Simulation summary

HSE06 ΔSCF on r2SCAN+rVV10 geometries predicts that a surface O atom (bonded to 3 Hf, and to Mo of the adsorbate; 1.3 Å below the adsorbate-free surface's top heavy atom) beside intact adsorbed MoO2Cl2 on hydroxylated m-HfO2(-111) surface with terminal OH, bridging OH and H2O coverages of 2.3, 2.3 and 2.3 nm⁻² (adsorbate coverage of 0.76 per nm²) (remark: its lab check passed, but had no case like this; a bond of the surface opens) has a core-level O 1s binding energy (from the vacuum level of the adsorbate-free surface, calibrated to one measured line) of 535.61 eV and a core-level O 1s binding-energy shift (relative to the substrate's own line) of 0.89 eV.